{"formula": "MgAg3ZnGa(100) slab", "sg": "P2_1/m", "case": "22.2 Å thick layer", "xc": "hybrid DFT (HSE06)", "theoretical electronic band gap [eV]": 0.0}